C2 Ge2 Ta1 Ti3 in Pmm2, under uniaxial strain of +0.8% in the [001] direction | r²SCAN | spectral reflectance at 589 nm: 46.81 % | refractive index at 589 nm: 3.608 | optical extinction coefficient at a wavelength of 589 nm: 2.429 | refractive index at 193 nm: 1.599 | optical extinction coefficient at a wavelength of 193 nm: 2.407
Cu5AgP in P4/mmm, +4.5% shear strain between [110] and [001] | PBEsol | spectral reflectance at 589 nm: 62.44 % | refractive index at 589 nm: 2.033 | optical extinction coefficient at a wavelength of 589 nm: 3.528 | refractive index at 193 nm: 1.208 | optical extinction coefficient at a wavelength of 193 nm: 1.679
Li1 Mn1 O1 P1 in Pmma | PBEsol | spectral reflectance at 589 nm: 39.51 % | refractive index at 589 nm: 3.453 | optical extinction coefficient at a wavelength of 589 nm: 1.733 | refractive index at 193 nm: 1.557 | optical extinction coefficient at a wavelength of 193 nm: 1.616
TaV2Ge2 in P4/mbm | optPBE-vdW | spectral reflectance at 589 nm: 52.69 % | refractive index at 589 nm: 3.266 | optical extinction coefficient at a wavelength of 589 nm: 3.068 | refractive index at 193 nm: 1.985 | optical extinction coefficient at a wavelength of 193 nm: 2.734
C8 Nb1 Si7 in P3m1 | PBEsol | spectral reflectance at 589 nm: 29.50 % | refractive index at 589 nm: 3.347 | optical extinction coefficient at a wavelength of 589 nm: 0.305 | refractive index at 193 nm: 3.609 | optical extinction coefficient at a wavelength of 193 nm: 1.896
In1 Nb3 in P6₃/mmc | MS1 | spectral reflectance at 589 nm: 57.68 % | refractive index at 589 nm: 4.105 | optical extinction coefficient at a wavelength of 589 nm: 3.569 | refractive index at 193 nm: 1.647 | optical extinction coefficient at a wavelength of 193 nm: 2.383
Cr3Ni in Pm-3n, +0.5% biaxial strain in the (001) plane | r²SCAN | spectral reflectance at 589 nm: 71.21 % | refractive index at 589 nm: 3.473 | optical extinction coefficient at a wavelength of 589 nm: 5.315 | refractive index at 193 nm: 0.836 | optical extinction coefficient at a wavelength of 193 nm: 2.401
Ag1 Al5 Ti4 in P4/mmm, under uniaxial strain of +1.6% in the [001] direction | r²SCAN | spectral reflectance at 589 nm: 51.26 % | refractive index at 589 nm: 3.108 | optical extinction coefficient at a wavelength of 589 nm: 2.937 | refractive index at 193 nm: 1.468 | optical extinction coefficient at a wavelength of 193 nm: 2.620